{"compound": "a-SiO2 with F at an areal density of 4.1 × 10¹⁴ cm⁻²", "system": "etch step (*O)3SiF + CH3F(g) → (*O)2SiF2 + *OCH3 (CH3F breaking the Si-O back bond), at the Si atom initially bonded to one F (1.56 Å) and three O (1.61, 1.62, 1.64 Å), 1.61 Å bond cleaved, 1.45 nm² surface cell", "method": "r2SCAN+rVV10", "remark": "one patch of a glass that a learned potential made; one site of one small amorphous model; other bonds change too; the surface is metastable, as it has a lower form; charges from the smooth valence density", "combined Bader charge of the atoms originally in the gas phase, with the products still adsorbed [e]": -0.20}